Computed values

* BaCaScTaO6 (F-43m): RS-DDH calculated E_gap 5.08 eV